Computed values

Formula, Space group, System, Theory, Remark, Result
wurtzite GaN, P63mc, "In on Ga's site next to Sc on Ga's site, charge 0, atom: N with 2 Ga at 1.92 Å, 1 Sc at 2.05 Å and 1 In at 2.10 Å, 2.1 Å from the defect", r²SCAN, -, QTAIM atomic charge of N in the ground state -1.64 e; Δq_Bader(N) relative to the pristine bulk -0.03 e
monoclinic zirconium oxide, -, "complex of an Y dopant on a Zr site and H at an interstitial site (Y_{Zr}–H_{i}), charge -1, spin 1/2, about C1 symmetry, nucleus: Zr with 7 O at 2.14 to 2.26 Å and 1 H at 2.35 Å, with the most spin", HSE, "not checked against measurements; this charge is never the stable one; the sign means little, as η is near 1", quadrupole interaction constant eQV_zz/h for zirconium-91 10.9 MHz; asymmetry parameter η 0.90
the aqueous cleavage of the Si-H bond of SiH(GeH3)2-H (a cluster model of SiGe) by NH2O⁻, -, "3 further explicit waters, etchant at 1 mol/L, an alternative to the lowest path found, associative path", PBE0-D3(BJ)/SMD//B3LYP-D4, "this method missed its lab check; rough, as a constrained structure stands in for a saddle", "overall free-energy barrier ΔG‡ (25 °C, largest climb from the reactants or any earlier minimum) 76.2 kJ/mol"
Zn in place of one Si atom 0.7 Å below the Si/Ti-terminated TiSi(210) surface, -, axes b < c < a, rev-vdW-DF2, "this method missed its lab check on pure metals; run without spin, though it may be magnetic", "E_sub (Zn replacing Si, solid Zn and Si as references) 1.42 eV; energy of segregation from the corresponding site 5.0 Å deep to this site (negative if favorable) 0.24 eV"
indium gallium zinc oxide, P2/m, "complex of a Sn dopant on an In site and a W dopant on an In site (Sn_{In}–W_{In}), with its cations ordered, on the In site with 6 O neighbours at a mean 2.19 Å and the In site with 6 O neighbours at a mean 2.19 Å, net spin 1 μB at charge +3 and 2 μB at charge +2, in a metastable form at charge +2", DD-r2SCAN, "the pair isn't bound at some charges; the carrier changes its orbital on the way; from an extrapolated curve; such barriers missed their lab check, and real ones can be far lower", "classical barrier for electron capture at charge state +3 (configuration-coordinate diagram) 0.00 eV; height of the crossing point above the initial-state minimum in the configuration coordinate diagram, hole capture at q = +2 0.81 eV"
4H-carborundum, -, "complex of a Mg dopant on a Si site and a Si-on-C antisite (Mg_{Si}–Si_{C}), 4H polytype, charge -1, C3v symmetry, local vibrational mode: the highest of 4, mostly of atoms other than the defect's Mg, 2-fold degenerate", r²SCAN, may lie within the host's longitudinal optical band, fraction of the mode's kinetic energy on a C atom 2.03 Å from the defect's Mg atom (largest fraction among 3 such atoms) 0.22; kinetic energy fraction of the mode localized on the 2nd largest contributor of the 3 C neighbors at 2.03 Å from the defect Mg 0.20; mode KE fraction on one C at 2.03 Å from defect Mg (3rd highest of 3 values) 0.18
interstitial O2 in amorphous Ga-Zn-O (Ga:Zn = 5:1), -, "at a site beside a void where it rests at charge 0 as a triplet O2 molecule, with O bonded to no metal, and O bonded to no metal, Fermi level at the conduction band minimum, against O2 gas", HSE, "a learned potential made the glass; not checked against measurements, and a related check on crystals missed; without dispersion; one site in one model", defect formation energy E^f[X^q] for q = 0 0.99 eV; defect formation energy E^f[X^q] for q = -1 -0.54 eV; defect formation energy E^f[X^q] for q = -2 -1.40 eV
pristine Ni(111), -, "ordered monolayer of the amine C12H27N (R-NH2 → RNH2*, R = dodecyl), 4.81 molecules per nm², 1 per cell", rev-vdW-DF2, this kind of calculation missed its lab check; such changes were mostly too negative, work function shift relative to the uncoated surface -3.15 eV
SiHCl2CH3 + Al(CH3)3 → SiHCl(CH3)2 + Al(CH3)2Cl (gas-phase ligand exchange), -, -, transition-state theory with Eckart tunneling on r2SCAN-D4//ωB97X-D3(BJ), not checked against measurements, "log10 k at 100 °C (high-pressure limit, k in cm³ molecule⁻¹ s⁻¹) -25.0; log10 k at 200 °C (high-pressure limit, k in cm³ molecule⁻¹ s⁻¹) -23.0; log10 k at 300 °C (high-pressure limit, k in cm³ molecule⁻¹ s⁻¹) -21.7; log10 k at 400 °C (high-pressure limit, k in cm³ molecule⁻¹ s⁻¹) -20.7"
interstitial H in amorphous In-Ga-Zn oxide (In:Ga:Zn = 1:1:2), -, "162-atom sample no. 4, Fermi level at the conduction band minimum, against ½H2", HSE06 (relaxed in HSE06), "a learned potential made the glass; the activation energy is too high, to judge by measurements", "formation energy of the most stable site plus percolation barrier for migration, charge +1 0.19 eV"
bare β-Si3N4(0001), -, "F atom (bonded to C; one of 6 alike) of intact adsorbed hexafluoroacetylacetone (enol), coverage 0.67 per nm²", r2SCAN ΔSCF on r2SCAN+rVV10 geometries, "not checked against measurements; the surface is metastable, as it has a lower form; at best metastable, as a reacted form is lower", "ΔE_B(F 1s) vs. F bonded to C in gas-phase Hhfac, mean of 6 alike atoms -0.98 eV; initial-state part of the F 1s shift (relative to F bonded to C in gaseous Hhfac, a mean over 6 such atoms) 0.15 eV; final-state (screening) part of the F 1s shift (relative to F bonded to C in gaseous Hhfac, a mean over 6 such atoms) -1.13 eV"
the reaction Al(acac)I2* → AlI2* + acac* on Al/Cu-terminated θ-CuAl2(101), -, acac: acetylacetonate, harmonic transition-state theory on RPBE//rev-vdW-DF2, "the path may rise further; only an estimate, as no saddle converged; the reactant is unbound in this method, so this means little", log10 of the forward rate constant in s⁻¹ at 200 °C 13.0; log10 of the forward rate constant in s⁻¹ at 300 °C 13.1; log10 of the forward rate constant in s⁻¹ at 400 °C 13.1
α-quartz SiO2(10-10) with 7.6 vicinal silanols per nm², -, "surface O atom (bonded to Si, and to Al of the adsorbate; accepting an H bond from O; 0.3 Å below the adsorbate-free surface's top heavy atom) beside the adsorbed product of the step O-H* + AlMe3 → O-AlMe2* + CH4, coverage 0.76 per nm²", r2SCAN ΔSCF on r2SCAN+rVV10 geometries, "its lab check passed, but had no case like this; the product may have lower forms", "O 1s binding energy (referenced to the vacuum level of the adsorbate-free surface, calibrated to one measured line) 537.00 eV; oxygen 1s core-electron binding energy shift (ΔCEBE) from the same level in the substrate -1.11 eV; O 1s CLS in the initial-state approximation, relative to the substrate peak -0.90 eV; final-state contribution to the O 1s core-level shift relative to the substrate peak -0.21 eV"
zinc-blende gallium monoarsenide, F-43m, "complex of an As-on-Ga antisite and a Zn dopant on a Ga site (As_{Ga}–Zn_{Ga}), in its lowest form at each charge", DD-r2SCAN, -, trap level E_t − E_v (0/1+) 0.67 eV; pressure derivative of the (+1/0) level position above the valence-band maximum 17 meV/GPa; pressure coefficient of the energy separation from the (+1/0) level up to the CBM 97 meV/GPa
transition structure for formation of WO(C2H5)F3 and Al(C2H5)2F via gas-phase ligand exchange of WOF4 with Al(C2H5)3, -, "singlet path, step 2 of 2", ωB97X-D3(BJ), -, Al–F distance (bond formed in the reaction) 1.73 Å; Mayer bond order (MBO) of the Al–F bond created during the reaction 0.75
In_Hf defect near the interface between amorphous HfO2 and the amorphous In3GaZn2O8 beneath it, -, "2.1 Å into the amorphous HfO2 from interface 2, at a site bonded to 7 O", HSE, one site in one model; a metastable level; the glass itself may hold the carrier; this method missed its lab check; includes rebonding, vertical trap level E_T − E_V(a-In3GaZn2O8) for charge 0 → -1 2.47 eV; relaxation energy after the vertical transition from charge 0 to -1 1.73 eV; mass-weighted structural difference between the equilibrium geometries in charge states 0 and -1 7.2 amu^½ Å